Simulation summary

When an undercoordinated Si atom with three Si neighbours near the interface of a La-doped HfO2/SiO2 stack on Si(001) (0.7 Å into the Si from interface 1, the upper (001) face of Si against SiO2) is calculated with TASK (remark: one site in one model; the same calculation in HSE06 failed its lab check), the effective correlation energy U (charge 0) is 1.01 eV. When an O vacancy (V_{O}) in zircon-type hafnium silicate (charge +1, spin 1/2, about Cs symmetry, nucleus: Hf with 7 O at 2.02 to 2.26 Å, 3.74 Å from the atom with the most spin) is calculated with HSE06 hybrid DFT (remark: this charge is never the stable one; the isotropic part lacks core polarization), the principal ¹⁷⁷Hf hyperfine value (smallest in size) is 14.2 MHz, the principal ¹⁷⁷Hf hyperfine value (middle in size) is 15.2 MHz and the principal ¹⁷⁷Hf hyperfine value (largest in size) is 25.5 MHz. When an unsupported (100) film with a thickness of 0.5 nm, made of cubic niobium (Im-3m) (3 atomic layers, 300 K, current along [011]) is calculated with PBEsol on rescaled r2SCAN geometries (remark: not checked against measurements), the ballistic conductance per width is 7.64 G₀/nm, the ballistic conductance per cross-sectional area is 1.20 ×10¹⁵ S/m², the ratio to the bulk's ballistic conductance per area is 0.628 and the ratio to the bulk's conductivity (at the same constant relaxation time) is 0.552. We ran CCSD(T)//ωB97X-D3(BJ) on the gas-phase dissociation MeNHNH2 → NHMe + NH2 (parent molecule: methylhydrazine) (remark: not checked against measurements) and found that its bond dissociation energy at 0 K is 2.66 eV. When dissociative electron capture by gaseous InCl(OH) to give In(OH)⁻ and atomic chlorine is calculated with PBE0-D3(BJ)//ωB97X-D3(BJ) (remark: not checked against measurements), the thermochemical threshold energy at 0 K is 1.93 eV. We ran RPBE on P_W substitutional defect at the coincidence-site interface of tetragonal-phase WSi2(110) and Ti-terminated TiN(111) (one solute atom per 0.71 nm², matched at 4:9 surface cells, rotated by 0.2°, TiN strained by 1.2% and 0.4%) (remark: the same calculation in r2SCAN missed its lab check; an idealized interface, with no sites tried inside the TiN; the conductor would break within itself first) and found that its Rice-Wang change in the work of separation per solute atom (negative if embrittling) (solute on the WSi2 fracture surface) is -0.89 eV. We ran DFT (PBEsol) on the Co-decorated (11-21)[1-100] symmetric tilt grain boundary in hcp Ru (substituting for Ru, 4.77 solute atoms per nm²) (remark: the functionals differ on the solute's moment) and found that its magnetic moment of the Co solute is 0.74 μB. When an O atom (bonded to 3 Ga; 3.28 Å from the defect) at an O vacancy holding two H (charge +2; as one H on metal and a hydroxyl; the missing O was bonded to 3 Ga; nearest metals Ga at 1.8 Å, Ga at 1.9 Å, Ga at 2.2 Å, Ga at 2.8 Å and Ga at 2.9 Å) in a-Ga2O3 is calculated with HSE06 on r2SCAN geometries (remark: such values missed their lab check; a learned potential made the glass), the quadrupole coupling C_Q of ¹⁷O is 6.42 MHz. We ran HSE06-D3(BJ)//r2SCAN+rVV10 on the etch step *AlF3 + *O + HF(g) + H2O(g) → *AlF3-F + *O-H + H2O(g) (HF splitting its H-F bond over AlF3 and O, with H2O as the proton's relay) on fluorinated α-Al2O3(0001), with 15.3 bridging F per nm² (1.37 nm² cell) (remark: a surface atom is also pulled from its site) and found that its calculated gap of the thin slab with its surface states (after the step, with any gaseous product gone) is 7.88 eV, its highest occupied level of the slab (after the step, with any gaseous product gone, relative to vacuum) is -9.55 eV and its lowest unoccupied level of the slab (after the step, with any gaseous product gone, relative to vacuum) is -1.67 eV. We ran r2SCAN meta-GGA on an O vacancy (charge +1; the missing O was bonded to 2 Ga and 1 Zn; nearest metals Ga at 1.4 Å, Ga at 1.7 Å, Zn at 2.6 Å, Zn at 3.1 Å and Zn at 3.2 Å) in amorphous Ga-Zn oxide (Ga:Zn = 1:5) (remark: not checked against measurements; a learned potential made the glass; the structure isn't a minimum in HSE06; this form is never the stable one in HSE06) and found that its standard deviation of the whole ESR pattern from In, Ga and H hyperfine splittings is 39.4 mT, its standard deviation of the whole ESR pattern from In, Ga and H hyperfine splittings (without the nucleus that adds most) is 24.9 mT and its participation ratio of the spin (as a share of a cell of about 150 atoms) is 0.062. We ran dielectric-dependent range-separated hybrid r2SCAN on Si_W in free-standing monolayer WSi2N4 and found that its most stable charge with Fermi level in mid gap is -1 e, its highest stable charge is 1 e and its lowest stable charge is -2 e. We ran r2SCAN-D4//ωB97X-D3(BJ) on electron-impact ion-pair formation from gas-phase AlH(NH3) giving Al(NH3)⁺ and H⁻ (remark: not checked against measurements) and found that its thermochemical threshold energy at 0 K is 7.40 eV. When the reaction [C2F3O2]* + Ru(tmm)(CO)3 → [C2F3O2]Ru(tmm)(CO)2* + CO (Ru(tmm)(CO)3 = tricarbonyl(trimethylenemethane)ruthenium) at a full inhibitor layer of CF3COOH (bound by CF3COOH + NH2* → C2O2F3* + NH3; 3.4 per nm²) on a-Si3N4 surface bearing 4.3 NH2 groups and 4.3 NH groups per nm² (1.16 nm² cell, gas at 10 Pa) is calculated with transition-state theory on optB88-vdW//r2SCAN+rVV10 (remark: not checked against measurements; an unconfirmed saddle; its edge-sharing tetrahedra may be unusually reactive; one patch of a glass that a learned potential made; the slab has a lower form; with estimated vibrations), the Arrhenius activation energy of the reaction from the adsorbed state (250 °C) is 1.68 eV, the log10 of the rate constant of the reaction from the adsorbed state in s⁻¹ (250 °C) is -2.8, the log10 of the reverse rate constant in s⁻¹ (250 °C) is 11.1 and the log10 of the reaction probability per collision (250 °C) is -14.3. We ran ωB97M-V/C-PCM//B3LYP-D4 on Si–N bond cleavage in the silicon nitride cluster model Si(NHSiH3)2F-NHSiH3 by F⁻ with NH4⁺ in aqueous solution (3 further explicit waters, etchant at 1 mol/L, its parts already together, associative path) (remark: this method missed its lab check; ωB97M-V's Si-N barriers are far below those from measured etch rates) and found that its Gibbs energy barrier at 25 °C (largest rise from the reactants or any minimum reached first) is 48.7 kJ/mol and its log10 of the Eyring rate per bond in s⁻¹ (25 °C, 1 mol/L of preassociated etchant) is 4.3. We ran DFT (PBEsol) on polar orthorhombic (Pca21) HfO2 with Y on 12.5% of the cation sites and compensating vacancies on 3.12% of the O sites ((111) film at +2% biaxial strain, one quasi-random Hf28Y4O62 cell, single domain, axis 1 the long one and 3 along the polarization as counted from fluorite) (remark: not checked against measurements) and found that its piezoelectric constant e31 is -0.93 C/m², its piezoelectric constant e32 is -1.37 C/m², its piezoelectric constant e15 is -0.03 C/m² and its piezoelectric constant e24 is 1.16 C/m². When gaseous MoF2(NH2) (name: amidodifluoromolybdenum) is calculated with ωB97M-V//ωB97X-D3(BJ) (remark: a ground state's spin is unsure), the change in the anion's energy on relaxing from the neutral's geometry is -0.05 eV. We ran r2SCAN meta-GGA on MoSi2 (I4/mmm) (C11b structure, in hydrostatic tension) and found that its strain energy (at 0.8% mean linear strain) is 5.0 meV/atom, its strain energy (at 2% mean linear strain) is 30.4 meV/atom, its strain energy (at 4% mean linear strain) is 113.6 meV/atom, its strain energy (at 6% mean linear strain) is 238.8 meV/atom, its strain energy (at 8% mean linear strain) is 396.6 meV/atom and its strain energy (at 10% mean linear strain) is 579.0 meV/atom. When solid Ti(C16H34N2O2)(OiPr)2 (C16H34N2O2 has SMILES CN(CCN(C)CC([O-])C(C)(C)C)CC([O-])C(C)(C)C) (molecular crystal, space group P-1, 2 formula units per primitive cell) is calculated with rev-vdW-DF2, the density is 1.169 g/cm³. When acetic acid adsorbed on hydroxylated monoclinic HfO2(-111), with 2.3 terminal OH, 2.3 bridging OH and 2.3 H2O per nm² (coverage 0.76 per nm², intact) is calculated with RPA@PBEsol//r2SCAN+rVV10 (remark: not checked against measurements; at best metastable, as a reacted form is lower in r2SCAN+rVV10), the adsorption energy (negative if bound) is -1.24 eV. We ran ωB97M-V without VV10//ωB97X-D3(BJ) on gaseous Hf(MeCp) (name: (methylcyclopentadienyl)hafnium) and found that its dipole moment is 1.61 D. We ran r2SCAN meta-GGA on interstitial H in amorphous Ga-Zn oxide (Ga:Zn = 1:2) (156-atom sample no. 7, Fermi level at the conduction band minimum, against ½H2) (remark: a learned potential made the glass; the activation energy is too high, to judge by measurements) and found that its lowest formation energy plus long-range migration barrier (charge +1) is 0.23 eV. When an Al–Au defect pair (Al_{Si}–Au_{Si}) in silicon-I (net spin 2 μB at charge 0 and 1 μB at charge -1) is calculated with HSE06 hybrid DFT (remark: the spin is unsure; such barriers missed their lab check, and real ones can be far lower), the Marcus capture barrier (electron capture at charge 0) is 0.32 eV and the Marcus capture barrier (hole capture at charge -1) is 0.34 eV. We ran r2SCAN+rVV10 on the reaction Hf(MeCp)2Me(OMe) → Hf(MeCp)2(OMe)* + Me* (Hf(MeCp)2Me(OMe) = methoxo(methyl)bis(methylcyclopentadienyl)hafnium) at a full inhibitor layer of ethanol (bound by EtOH → C2H5O* + ½ H2; 6.7 per nm²) on clean W(110) (1.48 nm² cell) (remark: an unconfirmed saddle; the inhibitors move aside, over an unknown barrier) and found that its Bader charge of the reacting W atom at the transition state is 0.40 e, its Bader charge of the reacting Hf atom at the transition state is 2.05 e and its Bader charge of the reacting C atom at the transition state is -0.39 e. When F2 on bare θ-TaN(0001) with an Ta outermost layer (coverage 1.12 per nm², reacted: split into 2 × F (on Ta), 1 F-F bond opened) is calculated with rev-vdW-DF2 (remark: the same calculation in r2SCAN+rVV10 missed its lab check; the surface is metastable, as it has a lower form), the reactive adsorption energy from the gas (negative if exothermic) is -9.77 eV. We ran r2SCAN ΔSCF on r2SCAN+rVV10 geometries on a B atom (in BCl; bonded to Cl, and to 4 Mo of the surface) of reacted BCl3 (split into BCl (on Mo) and 2 × Cl (on Mo)) on clean Mo(110) (coverage 0.89 per nm²) (remark: its lab check passed, but had no case like this; other products may be lower) and found that its core-level B 1s binding energy (from the Fermi level, calibrated to one measured line) is 188.39 eV. We ran RPBE//rev-vdW-DF2 on the surface reaction CH3CH_ads → CH2CH_ads + H_ads on single-crystal Rh(111) (remark: not checked against measurements) and found that its reaction energy (each species adsorbed separately) is 0.12 eV. We ran HSE06 on r2SCAN geometries on an O atom (bonded to 2 In and 1 Ga; 3.66 Å from the defect) at an O vacancy (charge +2; the missing O was bonded to 2 In and 2 Ga; nearest metals In at 2.1 Å, Ga at 2.4 Å, Ga at 2.5 Å, In at 2.5 Å and Ga at 3.6 Å) in indium gallium oxide (amorphous, 1 In per 2 Ga) (remark: such values missed their lab check; a learned potential made the glass) and found that its quadrupole coupling C_Q of ¹⁷O is 3.89 MHz. When L12 ScRh3 (r2SCAN structure) is calculated with LAK + Boltzmann transport with a constant mean free path (remark: the same calculation in r2SCAN missed its lab check; the mean Hall coefficient's sign depends on the scattering that is assumed), the ordinary weak-field Hall coefficient at 295 K (negative if electron-like) is -0.217 ×10⁻¹⁰ m³/C. We ran PBEsol on r2SCAN+rVV10 geometries on an unsupported 6-cation-layer ZrO2 (001) slab cleaved from the tetragonal P42/nmc phase (indexed on a 3.6 × 3.6 × 5.2 Å cell, with 1 H2O taken up on each face per 26 Å² cell) (remark: the same calculation in r2SCAN+rVV10 missed its lab check; the film left that phase as it relaxed, and what it became depends on the search) and found that its energy change from the bare film (per H2O taken up, negative if favorable) is -1.816 eV. We ran r2SCAN meta-GGA on Na2CdSn (P63/mmc) (r2SCAN structure) (remark: its Fermi surface is small, so slight doping could change this greatly) and found that its ballistic conductance per area (across the (0001) plane) is 0.0123 ×10¹⁵ S/m², its ballistic conductance per area (across the (10-10) plane) is 0.0351 ×10¹⁵ S/m², its ballistic conductance per area (across the (11-20) plane) is 0.0350 ×10¹⁵ S/m² and its ballistic conductance per area (across the (10-11) plane) is 0.0329 ×10¹⁵ S/m². When one Ne atom in amorphous AlN (at one cell's lowest site, centred 2.05 Å from the nearest atom of the undisturbed glass, closest contact Ne to N 2.55 Å) is calculated with r2SCAN on r2SCAN+rVV10 geometries (remark: not checked against measurements; a learned potential made the glass; bonds of the glass change), the solution energy (from the free gas, negative if bound) is 0.76 eV. When a surface Al atom (bonded to 6 Ni and 2 Al, and to F of the adsorbate; 0.2 Å above the adsorbate-free surface's top heavy atom; one of 2 alike) beside intact adsorbed TiF4 on bare NiAl(110) (coverage 1.08 per nm²) is calculated with RPBE ΔSCF on r2SCAN+rVV10 geometries (remark: its lab check passed, but had no case like this; its calibration, in a metal, may not carry over), the core-level Al 2p3/2 binding energy (from the Fermi level, calibrated to one measured line) is 73.02 eV.